Simulation summary

mullite-type Bi2Al4O9(100) on a tetragonal BaTiO3(110) substrate; r2SCAN+rVV10 with HSE06 band edges; ΔE_v (Bi2Al4O9 relative to BaTiO3) 0.196 eV; ΔE_c (Bi2Al4O9 relative to BaTiO3) 0.771 eV
cubic Rb2S(111) on a CsCl-type TlCl(110) substrate, coincidence cell 2; r2SCAN+rVV10 with HSE06 band edges; ΔE_v (Rb2S relative to TlCl) 0.581 eV; ΔE_c (Rb2S relative to TlCl) 1.28 eV
P-3m1 CaMg2As2(0001) on Fm-3m Xe(111), fit 2; r2SCAN+rVV10 with HSE06 band edges; ΔE_v (CaMg2As2 relative to Xe) 4.38 eV; ΔE_c (CaMg2As2 relative to Xe) -0.748 eV
hexagonal YCuO2(10-10) on a rhombohedral NaHoS2(0001) substrate; r2SCAN+rVV10 with HSE06 band edges (remark: 4f levels left out); ΔE_v (YCuO2 relative to NaHoS2) -1.29 eV; ΔE_c (YCuO2 relative to NaHoS2) -0.469 eV
orthorhombic Sr2Sn(001) on a cubic Si(100) substrate; r2SCAN+rVV10 with HSE06 band edges; ΔE_v (Sr2Sn relative to Si) 0.634 eV; ΔE_c (Sr2Sn relative to Si) 0.0464 eV
R-3m Sb2Te2Se(0001) on R-3m Bi2GeTe4(0001); r2SCAN+rVV10 with HSE06 band edges; ΔE_v (Sb2Te2Se relative to Bi2GeTe4) 0.338 eV; ΔE_c (Sb2Te2Se relative to Bi2GeTe4) 0.201 eV
Fm-3m Na2Se(111) on Fm-3m SrCl2(111), fit 2; r2SCAN+rVV10 with HSE06 band edges; ΔE_v (Na2Se relative to SrCl2) 3.33 eV; ΔE_c (Na2Se relative to SrCl2) -0.371 eV
P63/mmc K3Sb(0001) on F-43m CdS(110); r2SCAN+rVV10 with HSE06 band edges; ΔE_v (K3Sb relative to CdS) 2.20 eV; ΔE_c (K3Sb relative to CdS) 0.957 eV
cubic ZnSe(111)B on an orthorhombic Ag2BaSnSe4(010) substrate, coincidence cell 2; r2SCAN+rVV10 with HSE06 band edges; ΔE_v (ZnSe relative to Ag2BaSnSe4) -0.376 eV; ΔE_c (ZnSe relative to Ag2BaSnSe4) 1.09 eV
cubic ScPtSb(100) on a cubic BaSnO3(100) substrate; r2SCAN+rVV10 with HSE06 band edges; ΔE_v (ScPtSb relative to BaSnO3) 3.13 eV; ΔE_c (ScPtSb relative to BaSnO3) 1.32 eV
C2/c BiVO4(010) on I4/mmm BaO2(001); r2SCAN+rVV10 with HSE06 band edges; ΔE_v (BiVO4 relative to BaO2) -1.74 eV; ΔE_c (BiVO4 relative to BaO2) -2.45 eV
cubic La2Hf2O7(110) on a zinc-blende AlSb(110) substrate; r2SCAN+rVV10 with HSE06 band edges; ΔE_v (La2Hf2O7 relative to AlSb) -2.97 eV; ΔE_c (La2Hf2O7 relative to AlSb) 1.38 eV
hexagonal AlN(10-10) on an enargite Cu3AsS4(110) substrate; r2SCAN+rVV10 with HSE06 band edges; ΔE_v (AlN relative to Cu3AsS4) -1.65 eV; ΔE_c (AlN relative to Cu3AsS4) 3.02 eV
hexagonal MoSe2(0001) on a monoclinic Bi2O3(010) substrate; r2SCAN+rVV10 with HSE06 band edges; ΔE_v (MoSe2 relative to Bi2O3) 0.392 eV; ΔE_c (MoSe2 relative to Bi2O3) -1.27 eV
Pm-3m SrTiO3(110) on I-42d CuGaSe2(110); r2SCAN+rVV10 with HSE06 band edges; ΔE_v (SrTiO3 relative to CuGaSe2) -2.71 eV; ΔE_c (SrTiO3 relative to CuGaSe2) -0.735 eV
orthorhombic MoO3(100) on an orthorhombic PdSe2(001) substrate; r2SCAN+rVV10 with HSE06 band edges; ΔE_v (MoO3 relative to PdSe2) -2.02 eV
orthorhombic Ba2ZnAs2(010) on a hexagonal CdS(11-20) substrate; r2SCAN+rVV10 with HSE06 band edges; ΔE_v (Ba2ZnAs2 relative to CdS) 0.667 eV; ΔE_c (Ba2ZnAs2 relative to CdS) -0.408 eV
orthorhombic ScAlO3(001) on a cubic BaF2(110) substrate; r2SCAN+rVV10 with HSE06 band edges; ΔE_v (ScAlO3 relative to BaF2) 2.50 eV; ΔE_c (ScAlO3 relative to BaF2) 0.202 eV
tetragonal XeIF7(110) on a tetragonal Ca2ZnN2(001) substrate, coincidence cell 2; r2SCAN+rVV10 with HSE06 band edges; ΔE_v (XeIF7 relative to Ca2ZnN2) -0.646 eV; ΔE_c (XeIF7 relative to Ca2ZnN2) 2.45 eV
1:2 ordered perovskite Ba3MgNb2O9(0001) on a hexagonal MoSe2(0001) substrate; r2SCAN+rVV10 with HSE06 band edges; ΔE_v (Ba3MgNb2O9 relative to MoSe2) 0.152 eV; ΔE_c (Ba3MgNb2O9 relative to MoSe2) 3.01 eV
I4mm Pb2ZrTiO6(110) [perovskite (100)] on P-421m BaTe3(001); r2SCAN+rVV10 with HSE06 band edges; ΔE_v (Pb2ZrTiO6 relative to BaTe3) 0.622 eV
cubic InAs(110) on an orthorhombic MgB7(001) substrate, coincidence cell 2; r2SCAN+rVV10 with HSE06 band edges; ΔE_v (InAs relative to MgB7) 0.617 eV; ΔE_c (InAs relative to MgB7) -1.25 eV
tetragonal Pb2ZrTiO6(110) [perovskite (100)] on a tetragonal ZrO2(001) substrate; r2SCAN+rVV10 with HSE06 band edges; ΔE_v (Pb2ZrTiO6 relative to ZrO2) 1.56 eV
cubic C(110) on a cubic ScAuSn(110) substrate; r2SCAN+rVV10 with HSE06 band edges; ΔE_v (C relative to ScAuSn) -1.33 eV; ΔE_c (C relative to ScAuSn) 3.82 eV